Simulation summary

Compound	Symmetry	Method	Result
MgTa2C3	Immm, No. 71	DFT-r2SCAN	crystallographic density Dx 10.43 g/cm^3; cohesive energy of the solid 7.10 eV atom⁻¹; N(EF) 0.134 per eV per atom
Eu2BrClF2	P4/nmm	r²SCAN+U, with Eu²⁺ and U = 5 eV	lowest empty 4f level in r2SCAN+U 12.5 eV; position of the highest occupied 4f level (r2SCAN+U) 1.9 eV